compound	symmetry	system	theory	remark	defect formation energy [eV]
TiMo5Ge2	P-4m2	neutral Mo vacancy (next to 2 Ti), 32-atom cell, from the pure elements	GGA-PBEsol	-	2.27
CsSnGaF<sub>6</sub>	#1	neutral Ga self-interstitial (Ga<sub>i</sub>), 27-atom cell, from the pure elements	r²SCAN	doubtful: it includes the strain energy of another functional's geometry	1.96
Co<sub>3</sub>In<sub>2</sub>O<sub>8</sub>	#12	neutral In-site vacancy (VIn), 26-atom cell, from the pure elements	HSE	doubtful: it includes the strain energy of another functional's geometry	6.74
LaIr<sub>2</sub>Ge<sub>2</sub>	#129	neutral Ge-site vacancy (VGe) (5-fold site), 30-atom cell, from the pure elements	DFT-LDA	doubtful: it includes the strain energy of another functional's geometry	3.94
TaPd<sub>6</sub>Al	#123	neutral Ta-on-Al antisite (TaAl), 32-atom cell, from the pure elements	MACE-MPA-0 (machine-learned potential)	-	1.24
Cd<sub>2</sub>Zn<sub>3</sub>S<sub>2</sub>Te<sub>3</sub>	#160	neutral Zn self-interstitial (Zn<sub>i</sub>), 30-atom cell, from the pure elements	r²SCAN	-	1.05
InGaSSe	Pmn21	neutral S vacancy, 32-atom cell, from the pure elements	GGA-PBEsol	-	2.27
Li7AuN2	Cmmm	neutral N monovacancy, 40-atom supercell, elemental reference states	optB86b-vdW	doubtful: it includes the strain energy of another functional's geometry	1.69
YFeGe<sub>2</sub>	#166	neutral Y-site vacancy (VY), 32-atom cell, from the pure elements	DFT-LDA	not the ground state; doubtful: it includes the strain energy of another functional's geometry	4.17
Au2InSn3	P-6m2	neutral Au vacancy (next to 2 Au and 6 Sn), 36-atom cell, from the pure elements	HSE	doubtful: it includes the strain energy of another functional's geometry	0.52
Cd2Sn3ZnO6	Cm	neutral O vacancy (next to 1 Cd, 2 Sn and 1 Zn), 24-atom cell, from the pure elements	HSE06+D3(BJ)	doubtful: it includes the strain energy of another functional's geometry	3.47
CsCl2	I4/mmm	neutral Ar interstitial, 30-atom cell, Cl-rich	PET-OMat-S (machine-learned potential)	-	0.34
Ga<sub>6</sub>P<sub>4</sub>AsSb	#6	neutral P-site vacancy (VP) (site 4 of 4), 24-atom cell, from the pure elements	GGA-PBEsol	-	2.76
BaAl<sub>2</sub>S<sub>2</sub>Se<sub>2</sub>	#66	neutral Se-site vacancy (VSe), 42-atom cell, from the pure elements	GGA-PBEsol	-	3.22
HfCoAl<sub>5</sub>	#123	neutral Al-on-Hf antisite (AlHf), 28-atom cell, from the pure elements	mBEEF	-	2.23
SrRhCoO<sub>6</sub>	#149	neutral Rh self-interstitial (Rh<sub>i</sub>), 27-atom cell, from the pure elements	r²SCAN	-	-2.12
Ba2Sr6Au	Fm-3m	neutral Ba interstitial, 36-atom cell, from the pure elements	HSE	doubtful: it includes the strain energy of another functional's geometry	1.96
CaCuZnAl	#160	neutral Zn-site vacancy (VZn), 32-atom cell, from the pure elements	GGA-PBEsol	-	0.89
In<sub>2</sub>Ga<sub>4</sub>AlSb<sub>7</sub>	#44	neutral interstitial H atom (H<sub>i</sub>), 28-atom cell, from the pure elements	r2SCAN+SOC	doubtful: it includes the strain energy of another functional's geometry	1.53
Ni<sub>6</sub>In<sub>2</sub>BiSb	#187	neutral In-site vacancy (VIn), 30-atom cell, from the pure elements	r²SCAN	doubtful	2.85
Be<sub>2</sub>Zn<sub>5</sub>S<sub>4</sub>Se<sub>3</sub>	#160	neutral Zn self-interstitial (Zn<sub>i</sub>), 56-atom cell, from the pure elements	r2SCAN+D3(BJ)	doubtful: it includes the strain energy of another functional's geometry	3.97
SiO2	Cmc21	neutral Ar interstitial, 24-atom cell, O-rich	LAK	doubtful: it includes the strain energy of another functional's geometry	-0.03
BaIr<sub>2</sub>	#212	neutral Ir-site vacancy (VIr), 24-atom cell, Ir-rich	r²SCAN	doubtful: the cell's symmetry or starting geometry may have kept it from a lower structure	3.28
Cd4Zn4S5Te3	P3m1	neutral Te vacancy (next to 4 Zn), 48-atom cell, from the pure elements	HSE	doubtful: it includes the strain energy of another functional's geometry	3.29
PdPtSn	P31m	neutral C interstitial, 27-atom cell, from the pure elements	r²SCAN	-	3.46
Ba2InGa3	Fmmm	neutral In vacancy, 24-atom cell, from the pure elements	optB88-vdW	doubtful: it includes the strain energy of another functional's geometry	1.40
InAl<sub>3</sub>P<sub>2</sub>As<sub>2</sub>	#115	neutral Al-site vacancy (VAl) (next to 4 P), 32-atom cell, from the pure elements	r2SCAN+rVV10	-	5.23
CoAl5	I4/mcm	neutral Al vacancy (9-fold site), 24-atom cell, Al-rich	PET-OMat-S (machine-learned potential)	-	1.35
Ga<sub>4</sub>AlN<sub>4</sub>P	#44	neutral P-site vacancy (VP), 50-atom cell, from the pure elements	GGA-PBEsol	-	-0.62
Cu3Ge	P63/mmc	neutral N interstitial, 24-atom cell, Cu-rich	optPBE-vdW	-	2.10
PMCA CZTS	-	neutral Sn-site vacancy (VSn), 32-atom cell, from the pure elements	PET-OMat-S (machine-learned potential)	-	3.18
Sc<sub>3</sub>Si<sub>5</sub>	#1	neutral Sc-site vacancy (VSc) (10-fold site), 32-atom cell, Si-rich	DFT-LDA	doubtful: it includes the strain energy of another functional's geometry	2.16